Computed values

ordered K<sub>1.5</sub>Rb<sub>0.5</sub>CdCl<sub>2</sub>Br<sub>2</sub> (space group Amm2)
functional: hybrid DFT (HSE06)
cell volume per atom: 33 Å³ per atom

ZrCuSi (space group Pnma), Li substituting for Cu, 1 in 8
functional: r2SCAN+SOC
average DOS within approximately ±0.4 eV of the Fermi level: 0.414 states/eV per atom

Mo<sub>2</sub>ReSnS<sub>8</sub> (space group Imm2)
functional: BEEF-vdW
average DOS within approximately ±0.4 eV of the Fermi level: 0.112 states/eV per atom

PdAg2 (space group Pnma), (001) surface, 13.6 Å film
functional: HISS
calculated E<sub>gap</sub>: 0.0 eV

TaRh<sub>2</sub>Zn(100) surface (space group I4/mmm), 4.1 Å slab
functional: hybrid DFT (HSE06)
calculated E<sub>gap</sub>: 0.0 eV

InGa7 (space group I4/mmm)
functional: DFT (r2SCAN)
remark: doubtful: the cell and its end members may not have kept one structure
alloy formation energy referenced to the I4/mmm phases of indium and gallium: 29.26 meV/atom

ScZrPtPd, slab model of the (110) surface, thickness ≈ 9 Å
functional: rVV10
average DOS within approximately ±0.2 eV of the Fermi level: 0.985 states/eV per atom

PdAg3, (100) film, about 12 Å thick ({0001} on the underlying hexagonal axes), with Au for the outermost Ag
functional: hybrid DFT (HSE06)
work function φ: 5.0 eV

Co<sub>2</sub>NiAl<sub>3</sub>(11-20) surface (space group P3m1), 6.7 Å slab
functional: DFT (r2SCAN)
average DOS within approximately ±0.2 eV of the Fermi level: 0.554 states/eV per atom
DOS spin polarization near E<sub>F</sub>: -32.35 %
max. atomic spin moment m<sub>s</sub>: 1.944 μ_B

Ga3Al4As2Sb5 (space group P1), In substituting for Al (site 3 of 4), 1 in 8
functional: SCAN+rVV10
remark: doubtful: it includes the strain energy of another functional's geometry
substitution energy E<sub>sub</sub>: 0.3 eV

Ti<sub>3</sub>AlB<sub>4</sub> (space group Pmmm), v<sub>B</sub><sup>0</sup> (8-fold site), 32 atoms/cell
functional: r2SCAN+rVV10
average DOS within approximately ±0.4 eV of the Fermi level: 0.377 states/eV per atom

gamma-gallium(II) selenide, Mo<sub>Se</sub> (site 2 of 2), substituted fraction x = 1/14
functional: rVV10
substitution energy E<sub>sub</sub>: 4.6 eV

PtTe (space group P6<sub>3</sub>/mmc)
functional: PET-OMat-S (machine-learned potential)
formation energy: -0.2 eV atom⁻¹

ordered TlCl<sub>0.6</sub>Br<sub>0.4</sub> (space group C2/m), O<sub>Cl</sub> (6-fold site), 11.1% O-doped
functional: DFT (r2SCAN)
unit-cell parameter a: 16.42 Å
length of lattice vector b: 4.412 Å
lattice parameter c: 11.46 Å
average distance from the dopant site to its 6 nearest neighbors: 2.783 Å
relative change in mean atomic volume: -3.946 %

ordered SrNi<sub>2</sub>Mg<sub>2.5</sub>Zn<sub>0.5</sub> (space group Cmmm)
functional: BLYP
remark: doubtful: the cell and its end members may not have kept one structure
ΔH<sub>mix</sub> relative to SrNi<sub>2</sub>Zn<sub>3</sub> (P6/mmm) and SrNi<sub>2</sub>Mg<sub>3</sub> (P6/mmm): -2.380 meV/atom

Ge<sub>3</sub>C<sub>2</sub> (space group I-4m2), v<sub>Ge</sub><sup>0</sup> (site 4 of 4), 50 atoms/cell
functional: r2SCAN+SOC
average DOS within approximately ±0.4 eV of the Fermi level: 0.002 states/eV per atom

ZrNbCoSi2 (space group I-4m2), Al substituting for Co, 1 in 5
functional: mBEEF
average DOS within approximately ±0.4 eV of the Fermi level: 0.573 states/eV per atom
DOS spin polarization near E<sub>F</sub>: -2.35 %
total spin moment m<sub>s</sub> of the cell: 8.996 μ_B
max. atomic spin moment m<sub>s</sub>: 1.583 μ_B

NiSbTe (space group P213), (001) surface, 6.3 Å film
functional: SevenNet-0 (machine-learned potential)
E<sub>surf</sub>: 0.3 J/m^2

Mg<sub>3</sub>Cd<sub>4</sub>S<sub>4</sub>Se<sub>3</sub> (space group P1), Bi<sub>S</sub> (next to 1 Cd and 3 Mg), substituted fraction x = 1/8
functional: PET-OMat-S (machine-learned potential)
substitution energy E<sub>sub</sub>: 3.7 eV

Fe<sub>2</sub>AlSi(110) surface (space group P4/mmm), 15.7 Å slab
functional: optB86b-vdW
work function φ: 5.0 eV

Ca<sub>4</sub>Mg<sub>2</sub>As<sub>2</sub>BiSb (space group Cm)
functional: DFT (r2SCAN)
electron effective mass m*: 0.33 m0

Cs2Br2ClF3 (space group P3m1)
functional: DFT (r2SCAN)
remark: doubtful
hole conductivity effective mass (directional harmonic mean): 7.229 m0

YPdAuIn (space group F-43m), Y<sub>In</sub><sup>0</sup>, 32-atom supercell, referenced to the pure elements
functional: r2SCAN+SOC
remark: doubtful: it includes the strain energy of another functional's geometry
defect formation enthalpy ΔH<sub>f</sub>: -0.3 eV

Zr<sub>6</sub>FeSb<sub>2</sub> (space group P-62m), Ti<sub>Zr</sub> (13-fold site), 5.56% Ti-doped
functional: PBEsol+DMFT
largest persistent d-electron local moment in the paramagnet: 0.423 μ_B
largest instantaneous d-shell magnetic moment: 1.825 μ_B

Ag7Al (space group P-1), neutral B interstitial, 24-atom cell
functional: hybrid DFT (HSE06)
average DOS within approximately ±0.4 eV of the Fermi level: 0.214 states/eV per atom

Zr2SSe3, sheet
functional: SOGGA
valence band maximum below the vacuum level: 5.7 eV

Sc<sub>4</sub>FeGa<sub>3</sub>(110) surface (space group P4/mmm), 9.1 Å slab
functional: r2SCAN+rVV10
work function φ: 3.9 eV

zirconium monosulfide (ZrS) (space group I4<sub>1</sub>md), Sn<sub>Zr</sub>, substituted fraction x = 1/18
functional: B1WC
calculated largest eigenvalue gap in the neighborhood of the Fermi level: 0.378 eV
calculated energy gap between occupied and unoccupied states: 0.378 eV
measured: undoped ZrS (NaCl type, Fm-3m): band gap 0 eV (a metal, no gap)

indium(III) bromide (InBr<sub>3</sub>) (space group C2/m), ultrathin sheet, 1L
functional: HSE06+D3
mean nearest-neighbour (NN) spacing: 2.691 Å
height difference Δz between the highest and lowest atoms: 3.102 Å
unit-cell parameter a: 6.800 Å

Ca<sub>2</sub>Cu<sub>3</sub>AlSn<sub>4</sub> (space group P-4m2)
functional: vdW-DF-cx
average DOS within approximately ±0.4 eV of the Fermi level: 0.276 states/eV per atom

ordered Ga<sub>0.2</sub>Al<sub>0.8</sub>P<sub>0.2</sub>As<sub>0.8</sub> (space group Cm)
functional: DFT-PBEsol
remark: without LO-TO splitting
highest phonon wavenumber at q = 0 (without LO–TO splitting): 413 cm-1

ZrSn<sub>3</sub>O<sub>8</sub> (space group I-42m)
functional: hybrid DFT (HSE06)
remark: doubtful: the cell and its end members may not have kept one structure
ΔH<sub>mix</sub> relative to ZrO<sub>2</sub> (P42/nmc) and SnO<sub>2</sub> (P42/nmc): -7.035 meV/atom